DFT results

Compound, Case, Theory, Maximum attractive force on the departing Cl atom [eV/Å], Outward z-displacement of Cl at max. force [angstrom], Polar emission angle as the Cl comes clear of the surface [degrees], Parallel kinetic energy E∥ of Cl on clearing the surface [eV], E_kin of the slab at the instant the ejected Cl clears the surface [eV], Largest slab-atom displacement at the moment the ejected Cl comes clear [angstrom]
"initially bare Si(100), with buckled dimers (p(2×2)), then modified (added HCl: 3.4 per nm²)", "recoil ejection of Cl from the surface, kick along the outward normal to the Cl atom, which has 1 Cl-Si bond to the surface and is outermost, 1.18 nm² cell at 0 K, one trajectory after a recoil of 5.032 eV", r2SCAN molecular dynamics, 2.64, 0.60, 20, 0.06, 0.35, 0.27